{"formula": "intermetallic Y₂AuPt₃", "sg": "P4mm, no. 99", "xc": "HSE12", "softest optical mode frequency at q = 0 (negative if unstable) [cm-1]": 35.42}
{"formula": "KBi₂NbS₆ (potassium bismuth niobium sulfide)", "sg": "C2/m, no. 12", "xc": "PBEsol", "hole effective mass (harmonic mean over directions) [m_e]": 0.822}
{"formula": "In₂S₂Se", "sg": "I4₁md, no. 109", "xc": "PBEsol", "remark": "doubtful", "hole effective mass (harmonic mean over directions) [m_e]": 0.724}
{"formula": "HfGeO₄", "sg": "I4̄m2, no. 119", "xc": "PBEsol", "softest optical mode frequency at q = 0 (negative if unstable) [cm-1]": 139.8, "one-third of the trace of the high-frequency dielectric tensor": 4.279, "static refractive index n(0) averaged over directions": 2.068, "refractive index difference ne − no": 0.012}
{"formula": "ScBi₃Sb₂S₉", "sg": "P3m1, no. 156", "xc": "vdW-DF2", "formation enthalpy [eV atom⁻¹]": -0.69}
{"formula": "BaSnScNbO6", "sg": "R3m", "xc": "revTPSS", "theoretical band gap [eV]": 2.09}
{"formula": "1T-ZrTe₂", "case": "-1% [112̄0] uniaxial strain", "xc": "rev-vdW-DF2", "average DOS within approximately ±0.2 eV of the Fermi level [states/eV per atom]": 0.337, "mean Fermi velocity ⟨vF⟩ [10⁵ m/s]": 4.859, "strain energy [meV per atom]": 0.631, "uniaxial stress (+ tensile, − compressive) [GPa]": -0.645}
{"formula": "TaTi₃C₂Ge₂", "sg": "Pmm2, no. 25", "case": "+1.6% [001] uniaxial strain", "xc": "r²SCAN", "V/N [A^3/atom]": 14.4}
{"formula": "SnNi₄S₄ (tin nickel sulfide)", "sg": "I4̄2m, no. 121", "xc": "HSE06", "theoretical band gap [eV]": 0.00}
{"formula": "Sr₂ZnPBi", "sg": "Cmc2₁, no. 36", "case": "pressurized to 4 GPa", "xc": "HSE06", "theoretical minimum direct energy gap [eV]": 0.423}
{"formula": "Pt₅AgSe (platinum silver selenide)", "sg": "P4/mmm, no. 123", "xc": "r²SCAN+rVV10", "average DOS within approximately ±0.2 eV of the Fermi level [states/eV per atom]": 0.510}
{"formula": "intermetallic Ta₄CoAl₃", "sg": "Cm, no. 8", "xc": "HISS", "theoretical band gap [eV]": 0.00}